Simulation summary

Calculations on ordered Zr$_{0.5}$Ti$_{0.5}$Se$_{2}$ (P2/m, no. 10) with DFT (LDA) yield an electronic DOS in a window of about ±0.2 eV centered on the Fermi energy of 0.230 states/eV per atom.